Calculated properties

Within DFT (PBEsol), the ledge along [010] on the (100)-oriented surface of Rh in Fm-3m (unreconstructed, one layer high, from the vicinal (401) surface with terraces 7.5 Å wide, for the Rh atom with 6 neighbours within 3.20 Å) is found to have an atomic shift from the bulk-truncated position perpendicular to the vicinal plane (positive toward the vacuum) of -0.15 Å, a mean bond-length relaxation (d − d_bulk)/d_bulk of -2.8 % and an occupied d-band center relative to the Fermi level of -2.19 eV.

Within DFT (r2SCAN), a (111)-oriented NiAl surface in Pm-3m (16.5 Å slab, relaxed in the 1×1 cell, cut between atomic planes 0.83 Å apart, with Ni outermost on one side and Al on the other, on the side cut with Al outermost, for the Ni atom 2.43 Å below the outermost atom) is found to have an outward relaxation relative to the bulk-terminated position of 0.00 Å, a lateral displacement relative to the bulk-terminated position of 0.00 Å, a q_Bader of -1.71 e and a minimum Ni-Al distance of 2.427 Å.

Within DFT (PBEsol), the step along [011] on the Al-ended (100) surface of RuAl in Pm-3m (unreconstructed, one layer high, from the vicinal (5 -1 1) surface with terraces 10.5 Å wide, second lowest-energy edge termination in PBEsol at midway chemical potentials, whose least coordinated atom is Al with 4 neighbours, with 1 more Al atom per period than the crystal and its terraces would have, for the Ru atom with 11 neighbours within 3.09 Å) is found to have an atomic shift from the bulk-truncated position perpendicular to the vicinal plane (positive toward the vacuum) of 0.02 Å, a mean bond-length relaxation (d − d_bulk)/d_bulk of -1.4 % and an occupied d-band center relative to the Fermi level of -2.66 eV.

Within DFT (PBEsol), the open step along [11-2] on the (111) surface of Ir in Fm-3m (unreconstructed, one layer high, from the vicinal (354) surface with terraces 10.8 Å wide, for the Ir atom with 10 neighbours within 3.25 Å) is found to have an atomic shift from the bulk-truncated position perpendicular to the vicinal plane (positive toward the vacuum) of 0.04 Å, a mean bond-length relaxation (d − d_bulk)/d_bulk of 0.0 % and an occupied d-band center relative to the Fermi level of -3.31 eV.

Within DFT (PBEsol), the non-close-packed step running along [11-2] on the (111) surface of CoSi2 (fluorite structure, unreconstructed, terrace ending in a whole Si-Co-Si layer, one layer high, from the vicinal (132) surface with terraces 7.5 Å wide, third lowest-energy edge termination in PBEsol at midway chemical potentials, whose least coordinated atom is Co with 4 neighbours, with 1 fewer Si atom per period than the crystal and its terraces would have, mean over the Si atoms with 7 neighbours within 2.76 Å) is found to have an atomic shift from the bulk-truncated position perpendicular to the vicinal plane (positive toward the vacuum) of -0.03 Å and a mean bond-length relaxation (d − d_bulk)/d_bulk of -0.9 %.

The close-packed A-step edge (square microfacet) on the (111) face of NiSi2 (fluorite structure, unreconstructed, terrace ending in a whole Si-Ni-Si layer, one layer high, from the vicinal (112) surface with terraces 8.8 Å wide, second lowest-energy edge termination in PBEsol at midway chemical potentials, whose least coordinated atom is Si with 5 neighbours, with 1 more Si atom per period than the crystal and its terraces would have, for the Si atom with 5 neighbours within 2.80 Å) was studied in DFT (PBEsol), where its atomic shift from the bulk-truncated position perpendicular to the vicinal plane (positive toward the vacuum) equals -0.26 Å and its mean bond-length relaxation (d − d_bulk)/d_bulk equals -3.0 %.

The ledge along [1-10] on the (110)-oriented surface of Mo in Im-3m (unreconstructed, one layer high, from the vicinal (3 3 -2) surface with terraces 4.7 Å wide, for the Mo atom with 13 neighbours within 3.25 Å) was studied in DFT (PBEsol), where its atomic shift from the bulk-truncated position perpendicular to the vicinal plane (positive toward the vacuum) equals 0.08 Å, its mean bond-length relaxation (d − d_bulk)/d_bulk equals -0.9 % and its occupied d-band center relative to the Fermi level equals -2.70 eV.

a (110)-oriented MoSi2 surface in I4/mmm (C11b structure, 15.8 Å slab, relaxed in the 1×1 cell, cut between atomic planes 2.26 Å apart, with Mo and Si outermost on both sides, for the Mo atom 0.07 Å below the outermost atom) was studied in DFT (r2SCAN), where its outward relaxation relative to the bulk-terminated position equals -0.09 Å, its lateral displacement relative to the bulk-terminated position equals 0.00 Å, its q_Bader equals 0.09 e and its minimum Mo-Si distance equals 2.508 Å.

The non-close-packed step running along [11-2] on the (111) surface of Cu in Fm-3m (unreconstructed, one layer high, from the vicinal (243) surface with terraces 7.6 Å wide, for the Cu atom with 10 neighbours within 3.03 Å) was studied in DFT (PBEsol), where its atomic shift from the bulk-truncated position perpendicular to the vicinal plane (positive toward the vacuum) equals 0.04 Å, its mean bond-length relaxation (d − d_bulk)/d_bulk equals -0.2 % and its occupied d-band center relative to the Fermi level equals -2.69 eV.

Within DFT (r2SCAN), a (100)-oriented TaN surface in Fm-3m (15.4 Å slab, relaxed in the 1×1 cell, cut between atomic planes 2.20 Å apart, with Ta and N outermost on both sides, for the Ta atom 2.31 Å below the outermost atom) (remark: in r2SCAN the structure is unstable, or nearly so, even before it's strained; may depend on the slab's thickness; r2SCAN probably overstates the clean faces' magnetism) is found to have an outward relaxation relative to the bulk-terminated position of 0.09 Å, a lateral displacement relative to the bulk-terminated position of 0.03 Å, a q_Bader of 1.71 e and a minimum Ta-N distance of 2.208 Å.

Within DFT (r2SCAN), a (010)-oriented NiSi surface in Pnma (MnP-type structure, axes b < a < c, 16.7 Å slab, relaxed in the 1×1 cell, cut between atomic planes 1.67 Å apart, with Ni and Si outermost on both sides, for the Si atom 1.62 Å below the outermost atom) is found to have an outward relaxation relative to the bulk-terminated position of 0.00 Å, a lateral displacement relative to the bulk-terminated position of 0.04 Å, a q_Bader of 0.68 e and a minimum Si-Ni distance of 2.222 Å.

Within DFT (PBEsol), the ledge along [001] on the (110)-oriented surface of WSi2 (C11b structure, unreconstructed, one layer high, from the vicinal (530) surface with terraces 9.1 Å wide, mean over the W atoms with 8 neighbours within 3.13 Å) is found to have an atomic shift from the bulk-truncated position perpendicular to the vicinal plane (positive toward the vacuum) of -0.11 Å, a mean bond-length relaxation (d − d_bulk)/d_bulk of -1.2 % and an occupied d-band center relative to the Fermi level of -2.38 eV.